B20 cobalt monosilicide (P213, No. 198), substitutional In impurity at the Si site, 1/16 substitution by WC (remark: doubtful) → net spin magnetization integrated over the cell 0.266 Bohr magnetons, largest local magnetic moment (spin contribution) 0.028 Bohr magnetons
rhombohedral sodium niobate (R3c, No. 161), substitutional N impurity at the O site, 1/18 substitution by DFT (PBE) → net spin magnetization integrated over the cell 1 Bohr magnetons
InAs (indium arsenide), neutral As vacancy, supercell size: 32 atoms by DFT (PBEsol) (remark: doubtful) → net spin magnetization integrated over the cell 0.198 Bohr magnetons, largest local magnetic moment (spin contribution) 0.021 Bohr magnetons
MgCdSn2O6 (R3), neutral Sn vacancy (site 2 of 2), 40-atom cell by PBE+D3 → net spin magnetization integrated over the cell 4 Bohr magnetons, largest local magnetic moment (spin contribution) 0.562 Bohr magnetons
Hf3ZrO8 (I-42m, No. 121), neutral H at an interstitial site, supercell size: 24 atoms by DFT (PBE) (remark: doubtful) → net spin magnetization integrated over the cell 0.235 Bohr magnetons, largest local magnetic moment (spin contribution) 0.042 Bohr magnetons
GeSiO4 (P-421m, No. 113), neutral Ge vacancy, supercell size: 24 atoms by DFT (PBEsol) (remark: doubtful: the moment doesn't fit the electron count, so bands are partly filled on this k-mesh) → net spin magnetization integrated over the cell 3.656 Bohr magnetons, largest local magnetic moment (spin contribution) 0.341 Bohr magnetons
WHfO4 (Cmmm, No. 65), substitutional Cr impurity at the W site, 1/4 substitution by DFT (PBE) → net spin magnetization integrated over the cell 2.655 Bohr magnetons, largest local magnetic moment (spin contribution) 2.912 Bohr magnetons
β-Si3N4 (P63/m), neutral N interstitial, 28-atom cell by DFT (PBE) → net spin magnetization integrated over the cell 1 Bohr magnetons, largest local magnetic moment (spin contribution) 0.291 Bohr magnetons
Hf2SSe3 (P3m1, No. 156), substitutional Bi impurity at the S site, 1/4 substitution by DFT (PBEsol) (remark: doubtful) → net spin magnetization integrated over the cell 0.444 Bohr magnetons, largest local magnetic moment (spin contribution) 0.249 Bohr magnetons
InGa4AlP6 (P1, No. 1), neutral Ga on the P site (site 2 of 6), supercell size: 24 atoms by PW91 → net spin magnetization integrated over the cell 0.001 Bohr magnetons, largest local magnetic moment (spin contribution) 0.000 Bohr magnetons
LaFe4Sb12 (Im-3, No. 204), substitutional Co impurity at the Fe site, 25% Co-doped by DFT (r2SCAN) → net spin magnetization integrated over the cell 0.099 Bohr magnetons, largest local magnetic moment (spin contribution) 0.105 Bohr magnetons
hexagonal zinc sulfide, substitutional Fe impurity at the Zn site, 5.56% Fe-doped by DFT (PBE) → net spin magnetization integrated over the cell 4 Bohr magnetons, largest local magnetic moment (spin contribution) 3.265 Bohr magnetons